Relaxed structures from a DFT study of CH4 adsorbed on fluorinated anatase TiO2(001), with 4.7 terminal F per nm²

They can include metastable forms and reference structures, such as a clean host or a free molecule. Learned potentials proposed many of the starting structures, and made any amorphous part.

A slab (CF12H4O66Ti36), relaxed in r2SCAN+rVV10 with the first 57 atoms held:
119
Lattice="11.3252 0 0 0 11.3252 0 0 0 27" pbc="T T F"
F 3.768 4.335 5.008
F 7.544 4.325 5
F 11.319 4.337 5.009
F 3.769 6.906 5.009
F 7.546 6.896 5.016
F 11.319 6.907 5.008
O 3.77 1.609 5.82
O 7.545 1.607 5.821
O 11.318 1.609 5.819
O 3.769 9.633 5.819
O 7.543 9.63 5.817
O 11.322 9.633 5.818
Ti 3.769 3.296 6.407
Ti 7.545 3.295 6.405
Ti 11.319 3.296 6.407
Ti 3.769 7.946 6.407
Ti 7.545 7.944 6.408
Ti 11.32 7.946 6.406
Ti 3.769 11.283 6.59
Ti 7.544 11.28 6.59
Ti 11.319 11.283 6.589
O 1.882 3.5 6.858
O 5.658 3.503 6.857
O 9.432 3.503 6.857
O 1.882 7.74 6.858
O 5.657 7.74 6.858
O 9.433 7.743 6.859
O 1.882 11.284 6.949
O 5.657 11.283 6.949
O 9.432 11.28 6.949
O 3.77 3.715 8.383
O 7.545 3.715 8.383
O 11.32 3.714 8.383
O 3.77 7.529 8.384
O 7.545 7.529 8.384
O 11.32 7.528 8.384
O 3.769 11.283 8.504
O 7.545 11.282 8.504
O 11.319 11.285 8.504
Ti 1.884 3.74 8.813
Ti 5.659 3.74 8.813
Ti 9.433 3.74 8.813
Ti 1.882 7.504 8.814
Ti 5.657 7.505 8.814
Ti 9.433 7.505 8.814
Ti 1.882 11.285 8.899
Ti 5.657 11.286 8.899
Ti 9.432 11.286 8.899
O 1.883 5.622 9.229
O 5.657 5.622 9.229
O 9.433 5.622 9.229
O 1.882 1.847 9.27
O 5.657 1.847 9.27
O 9.431 1.847 9.27
O 1.881 9.396 9.271
O 5.657 9.396 9.271
O 9.433 9.396 9.272
O 1.883 3.742 10.804
O 5.655 3.742 10.804
O 9.434 3.742 10.803
O 1.882 7.501 10.848
O 5.66 7.501 10.848
O 9.43 7.501 10.848
O 1.882 11.287 10.857
O 5.655 11.287 10.857
O 9.434 11.287 10.857
Ti 1.882 1.866 11.197
Ti 5.655 1.867 11.199
Ti 9.433 1.866 11.199
Ti 1.882 5.626 11.264
Ti 5.658 5.626 11.264
Ti 9.431 5.626 11.264
Ti 1.882 9.373 11.284
Ti 5.657 9.372 11.284
Ti 9.431 9.372 11.284
O 3.768 1.865 11.596
O 7.544 1.864 11.591
O 11.32 1.866 11.595
O 3.77 5.601 11.691
O 7.545 5.594 11.691
O 11.319 5.6 11.691
O 3.77 9.399 11.713
O 7.545 9.406 11.713
O 11.319 9.399 11.713
O 5.656 1.873 13.149
O 9.432 1.874 13.149
O 1.882 1.872 13.151
O 1.882 5.4 13.215
O 5.659 5.409 13.216
O 9.431 5.405 13.216
O 1.882 9.609 13.243
O 5.658 9.601 13.243
O 9.431 9.601 13.244
Ti 3.766 1.863 13.509
Ti 7.544 1.862 13.503
Ti 11.321 1.863 13.508
Ti 3.771 5.203 13.667
Ti 7.545 5.198 13.669
Ti 11.318 5.202 13.667
Ti 3.771 9.829 13.69
Ti 7.544 9.833 13.692
Ti 11.318 9.829 13.69
O 3.78 0.198 14.249
O 7.544 0.202 14.255
O 11.311 0.199 14.251
O 3.779 3.524 14.267
O 7.544 3.518 14.273
O 11.313 3.522 14.27
F 11.322 6.264 15.049
F 3.767 6.263 15.052
F 7.546 6.26 15.052
F 3.766 8.832 15.121
F 7.544 8.832 15.119
F 11.324 8.834 15.121
H 1.73 0.924 16.207
H 1.805 2.713 16.171
C 2.041 1.818 16.745
H 3.113 1.776 16.928
H 1.518 1.861 17.698

A slab (CF12H4O66Ti36), relaxed in r2SCAN+rVV10 with the first 57 atoms held:
119
Lattice="11.3252 0 0 0 11.3252 0 0 0 27" pbc="T T F"
F 3.768 4.335 5.008
F 7.544 4.325 5
F 11.319 4.337 5.009
F 3.769 6.906 5.009
F 7.546 6.896 5.016
F 11.319 6.907 5.008
O 3.77 1.609 5.82
O 7.545 1.607 5.821
O 11.318 1.609 5.819
O 3.769 9.633 5.819
O 7.543 9.63 5.817
O 11.322 9.633 5.818
Ti 3.769 3.296 6.407
Ti 7.545 3.295 6.405
Ti 11.319 3.296 6.407
Ti 3.769 7.946 6.407
Ti 7.545 7.944 6.408
Ti 11.32 7.946 6.406
Ti 3.769 11.283 6.59
Ti 7.544 11.28 6.59
Ti 11.319 11.283 6.589
O 1.882 3.5 6.858
O 5.658 3.503 6.857
O 9.432 3.503 6.857
O 1.882 7.74 6.858
O 5.657 7.74 6.858
O 9.433 7.743 6.859
O 1.882 11.284 6.949
O 5.657 11.283 6.949
O 9.432 11.28 6.949
O 3.77 3.715 8.383
O 7.545 3.715 8.383
O 11.32 3.714 8.383
O 3.77 7.529 8.384
O 7.545 7.529 8.384
O 11.32 7.528 8.384
O 3.769 11.283 8.504
O 7.545 11.282 8.504
O 11.319 11.285 8.504
Ti 1.884 3.74 8.813
Ti 5.659 3.74 8.813
Ti 9.433 3.74 8.813
Ti 1.882 7.504 8.814
Ti 5.657 7.505 8.814
Ti 9.433 7.505 8.814
Ti 1.882 11.285 8.899
Ti 5.657 11.286 8.899
Ti 9.432 11.286 8.899
O 1.883 5.622 9.229
O 5.657 5.622 9.229
O 9.433 5.622 9.229
O 1.882 1.847 9.27
O 5.657 1.847 9.27
O 9.431 1.847 9.27
O 1.881 9.396 9.271
O 5.657 9.396 9.271
O 9.433 9.396 9.272
O 1.884 3.742 10.804
O 5.658 3.742 10.804
O 9.431 3.742 10.804
O 1.88 7.501 10.848
O 5.657 7.501 10.848
O 9.435 7.501 10.848
O 1.884 11.287 10.857
O 5.657 11.287 10.856
O 9.43 11.287 10.857
Ti 1.883 1.866 11.198
Ti 5.657 1.866 11.198
Ti 9.431 1.866 11.199
Ti 1.882 5.626 11.264
Ti 5.657 5.626 11.264
Ti 9.433 5.626 11.264
Ti 1.881 9.372 11.284
Ti 5.657 9.373 11.284
Ti 9.433 9.372 11.284
O 3.771 1.865 11.596
O 7.543 1.865 11.596
O 11.32 1.864 11.591
O 3.769 5.6 11.691
O 7.545 5.6 11.691
O 11.32 5.594 11.691
O 3.769 9.399 11.713
O 7.545 9.4 11.713
O 11.32 9.405 11.713
O 1.882 1.874 13.149
O 9.432 1.873 13.15
O 5.657 1.873 13.151
O 1.881 5.406 13.217
O 5.657 5.401 13.216
O 9.434 5.409 13.216
O 1.881 9.602 13.243
O 5.657 9.61 13.243
O 9.433 9.602 13.244
Ti 3.771 1.863 13.508
Ti 7.542 1.863 13.51
Ti 11.319 1.863 13.503
Ti 3.769 5.202 13.668
Ti 7.547 5.203 13.667
Ti 11.32 5.199 13.67
Ti 3.768 9.83 13.69
Ti 7.546 9.83 13.691
Ti 11.319 9.833 13.692
O 3.761 0.199 14.252
O 7.553 0.198 14.251
O 11.32 0.203 14.256
O 3.764 3.522 14.27
O 7.553 3.524 14.268
O 11.319 3.518 14.273
F 3.773 6.262 15.051
F 7.542 6.263 15.052
F 11.321 6.26 15.053
F 3.773 8.832 15.119
F 7.541 8.833 15.12
F 11.32 8.832 15.119
H 5.639 2.71 16.128
H 5.535 0.923 16.192
C 5.768 1.827 16.753
H 6.797 1.78 17.104
H 5.101 1.898 17.609

A slab (CF12H4O66Ti36), relaxed in r2SCAN+rVV10 with the first 57 atoms held:
119
Lattice="11.3252 0 0 0 11.3252 0 0 0 27" pbc="T T F"
F 3.768 4.335 5.008
F 7.544 4.325 5
F 11.319 4.337 5.009
F 3.769 6.906 5.009
F 7.546 6.896 5.016
F 11.319 6.907 5.008
O 3.77 1.609 5.82
O 7.545 1.607 5.821
O 11.318 1.609 5.819
O 3.769 9.633 5.819
O 7.543 9.63 5.817
O 11.322 9.633 5.818
Ti 3.769 3.296 6.407
Ti 7.545 3.295 6.405
Ti 11.319 3.296 6.407
Ti 3.769 7.946 6.407
Ti 7.545 7.944 6.408
Ti 11.32 7.946 6.406
Ti 3.769 11.283 6.59
Ti 7.544 11.28 6.59
Ti 11.319 11.283 6.589
O 1.882 3.5 6.858
O 5.658 3.503 6.857
O 9.432 3.503 6.857
O 1.882 7.74 6.858
O 5.657 7.74 6.858
O 9.433 7.743 6.859
O 1.882 11.284 6.949
O 5.657 11.283 6.949
O 9.432 11.28 6.949
O 3.77 3.715 8.383
O 7.545 3.715 8.383
O 11.32 3.714 8.383
O 3.77 7.529 8.384
O 7.545 7.529 8.384
O 11.32 7.528 8.384
O 3.769 11.283 8.504
O 7.545 11.282 8.504
O 11.319 11.285 8.504
Ti 1.884 3.74 8.813
Ti 5.659 3.74 8.813
Ti 9.433 3.74 8.813
Ti 1.882 7.504 8.814
Ti 5.657 7.505 8.814
Ti 9.433 7.505 8.814
Ti 1.882 11.285 8.899
Ti 5.657 11.286 8.899
Ti 9.432 11.286 8.899
O 1.883 5.622 9.229
O 5.657 5.622 9.229
O 9.433 5.622 9.229
O 1.882 1.847 9.27
O 5.657 1.847 9.27
O 9.431 1.847 9.27
O 1.881 9.396 9.271
O 5.657 9.396 9.271
O 9.433 9.396 9.272
O 1.883 3.742 10.804
O 5.656 3.742 10.804
O 9.434 3.742 10.804
O 1.882 7.501 10.848
O 5.66 7.501 10.848
O 9.43 7.501 10.848
O 1.882 11.287 10.857
O 5.655 11.287 10.857
O 9.434 11.287 10.857
Ti 1.882 1.866 11.197
Ti 5.656 1.866 11.199
Ti 9.434 1.866 11.199
Ti 1.883 5.626 11.265
Ti 5.658 5.626 11.264
Ti 9.432 5.626 11.264
Ti 1.882 9.373 11.284
Ti 5.658 9.372 11.284
Ti 9.432 9.372 11.284
O 3.769 1.865 11.595
O 7.545 1.865 11.591
O 11.321 1.865 11.596
O 3.77 5.6 11.691
O 7.545 5.594 11.691
O 11.32 5.6 11.691
O 3.77 9.4 11.713
O 7.545 9.406 11.713
O 11.319 9.399 11.713
O 5.657 1.873 13.149
O 9.433 1.873 13.149
O 1.882 1.872 13.151
O 1.882 5.4 13.216
O 5.659 5.406 13.216
O 9.431 5.407 13.216
O 1.882 9.61 13.243
O 5.658 9.602 13.243
O 9.431 9.601 13.244
Ti 3.768 1.863 13.508
Ti 7.545 1.862 13.503
Ti 11.322 1.863 13.509
Ti 3.772 5.202 13.667
Ti 7.545 5.198 13.669
Ti 11.318 5.202 13.667
Ti 3.771 9.829 13.69
Ti 7.545 9.833 13.692
Ti 11.318 9.83 13.691
O 3.778 0.198 14.251
O 7.545 0.202 14.256
O 11.31 0.198 14.251
O 3.777 3.522 14.269
O 7.545 3.518 14.273
O 11.312 3.523 14.269
F 3.767 6.262 15.051
F 7.545 6.26 15.052
F 11.323 6.263 15.051
F 3.766 8.832 15.12
F 7.545 8.832 15.119
F 11.324 8.833 15.121
H 1.913 0.925 16.148
H 1.905 2.717 16.141
C 1.837 1.823 16.76
H 0.882 1.821 17.283
H 2.646 1.83 17.486

A slab (CF12H4O66Ti36), relaxed in r2SCAN+rVV10 with the first 57 atoms held:
119
Lattice="11.3252 0 0 0 11.3252 0 0 0 27" pbc="T T F"
F 3.768 4.335 5.008
F 7.544 4.325 5
F 11.319 4.337 5.009
F 3.769 6.906 5.009
F 7.546 6.896 5.016
F 11.319 6.907 5.008
O 3.77 1.609 5.82
O 7.545 1.607 5.821
O 11.318 1.609 5.819
O 3.769 9.633 5.819
O 7.543 9.63 5.817
O 11.322 9.633 5.818
Ti 3.769 3.296 6.407
Ti 7.545 3.295 6.405
Ti 11.319 3.296 6.407
Ti 3.769 7.946 6.407
Ti 7.545 7.944 6.408
Ti 11.32 7.946 6.406
Ti 3.769 11.283 6.59
Ti 7.544 11.28 6.59
Ti 11.319 11.283 6.589
O 1.882 3.5 6.858
O 5.658 3.503 6.857
O 9.432 3.503 6.857
O 1.882 7.74 6.858
O 5.657 7.74 6.858
O 9.433 7.743 6.859
O 1.882 11.284 6.949
O 5.657 11.283 6.949
O 9.432 11.28 6.949
O 3.77 3.715 8.383
O 7.545 3.715 8.383
O 11.32 3.714 8.383
O 3.77 7.529 8.384
O 7.545 7.529 8.384
O 11.32 7.528 8.384
O 3.769 11.283 8.504
O 7.545 11.282 8.504
O 11.319 11.285 8.504
Ti 1.884 3.74 8.813
Ti 5.659 3.74 8.813
Ti 9.433 3.74 8.813
Ti 1.882 7.504 8.814
Ti 5.657 7.505 8.814
Ti 9.433 7.505 8.814
Ti 1.882 11.285 8.899
Ti 5.657 11.286 8.899
Ti 9.432 11.286 8.899
O 1.883 5.622 9.229
O 5.657 5.622 9.229
O 9.433 5.622 9.229
O 1.882 1.847 9.27
O 5.657 1.847 9.27
O 9.431 1.847 9.27
O 1.881 9.396 9.271
O 5.657 9.396 9.271
O 9.433 9.396 9.272
O 1.882 3.742 10.804
O 5.655 3.742 10.804
O 9.434 3.742 10.804
O 1.882 7.501 10.848
O 5.659 7.501 10.848
O 9.429 7.501 10.848
O 1.882 11.287 10.857
O 5.655 11.287 10.856
O 9.434 11.287 10.857
Ti 1.881 1.866 11.197
Ti 5.656 1.867 11.199
Ti 9.434 1.866 11.199
Ti 1.882 5.626 11.265
Ti 5.658 5.626 11.264
Ti 9.431 5.626 11.264
Ti 1.881 9.373 11.284
Ti 5.657 9.373 11.284
Ti 9.431 9.372 11.284
O 3.768 1.865 11.596
O 7.544 1.865 11.591
O 11.321 1.865 11.596
O 3.77 5.6 11.691
O 7.544 5.594 11.691
O 11.319 5.601 11.691
O 3.77 9.4 11.713
O 7.544 9.406 11.713
O 11.319 9.399 11.713
O 5.657 1.872 13.149
O 9.432 1.873 13.149
O 1.882 1.873 13.151
O 1.882 5.4 13.216
O 5.658 5.407 13.216
O 9.431 5.409 13.216
O 1.882 9.609 13.243
O 5.658 9.603 13.243
O 9.431 9.6 13.243
Ti 3.768 1.863 13.508
Ti 7.545 1.862 13.503
Ti 11.323 1.863 13.509
Ti 3.771 5.202 13.667
Ti 7.544 5.199 13.669
Ti 11.318 5.203 13.667
Ti 3.771 9.83 13.69
Ti 7.544 9.833 13.692
Ti 11.318 9.829 13.691
O 11.309 0.197 14.249
O 3.776 0.199 14.253
O 7.545 0.203 14.256
O 3.777 3.522 14.27
O 7.545 3.518 14.273
O 11.309 3.524 14.267
F 3.766 6.262 15.052
F 7.544 6.26 15.053
F 11.323 6.262 15.053
F 3.766 8.831 15.119
F 7.543 8.832 15.119
F 11.323 8.832 15.121
H 1.984 0.966 16.194
H 1.998 2.757 16.204
C 1.699 1.861 16.746
H 0.62 1.869 16.892
H 2.189 1.851 17.717
